First-principles data

According to DFT (r2SCAN), SrTiPd₂Bi₂ (No. 122) has a bulk modulus of 76 GPa.
According to DFT (r2SCAN), Er₄Pt₃Ga (No. 25) has a bulk modulus of 106 GPa.
According to DFT (r2SCAN), NbO(AsO4) (P212121) has a bulk modulus of 54 GPa.
At the DFT (r2SCAN) level, La₄Sn₃GeO₁₄ (No. 166) shows a bulk modulus of 177 GPa.
According to r2SCAN+rVV10, lithium indium selenide (No. 141) has a bulk modulus of 47 GPa.
According to r2SCAN+rVV10, LiMgBr₃ (No. 148) has a bulk modulus of 30 GPa.
At the DFT (r2SCAN) level, HfTaB₂ (No. 38) shows a bulk modulus of 245 GPa.
At the DFT (r2SCAN) level, CaNiPb₃ (No. 221) shows a bulk modulus of 51 GPa.
At the r2SCAN+U level, SrCeCu₂O₄ (No. 12) shows a bulk modulus of 95 GPa.
At the DFT (r2SCAN) level, Li₄Ta₄Co₄NiGe₅ (No. 82) shows a bulk modulus of 159 GPa.
At the r2SCAN+rVV10 level, InGeS (No. 164) shows a bulk modulus of 39 GPa.
At the DFT (r2SCAN) level, BaRh2Ge2 (I4/mmm) shows a bulk modulus of 71 GPa.